Simulation summary

r²SCAN gives BaPd₂B₂C [I4/mmm] a volume of 14.3 Å³/atom. Experiment gives PbSO3 (phase not stated) a formation enthalpy of -669.9 kJ/mol, or -1.389 eV/atom (298 K). GGA-PBE predicts that PbSO₃ [P2₁/m] has an energy of formation of -1.27 eV/atom. GGA-PBE predicts that Cs2CaVCl6 [Fm-3m] has a largest atomic moment of 2.44 μB, a magnetisation of 0.00 T and a lead of parallel spins over the best other order of -3 meV per magnetic atom. r²SCAN+rVV10 predicts that Tl₂Y₂SnS₅ [R3m] (gap: HSE06, wavelength: 589, thickness: 500) has a theoretical Kane energy of the transition across the least direct gap of 0.43 eV.